{"formula": "delta-WN", "sg": "P-6m2", "xc": "PBEsol", "density [g/cc]": 16.26, "mean distance to the closest neighbouring atom [Å]": 2.185, "a [Å]": 2.845, "lattice parameter c [Å]": 2.882, "mean W-site bond distance (CN = 6) [Å]": 2.185, "expt.": "density = 15940 kg/m³ (hexagonal), a = 2.893, c = 2.826 Å (delta, hexagonal)"}
{"formula": "GaAlAsSb", "sg": "R3m", "xc": "PBE+D3(BJ)", "remark": "without LO-TO splitting", "top zone-centre optical mode [cm⁻¹]": 360}
{"formula": "Li2TaNbO6", "sg": "R3", "case": "-3% uniaxial strain along [0001], other dimensions held", "xc": "optB88-vdW", "computed Eg [eV]": 3.46}
{"formula": "WMoO₆", "sg": "P2₁", "case": "-2% (001) biaxial strain", "xc": "PBE0@PBE", "computed Eg [eV]": 3.41}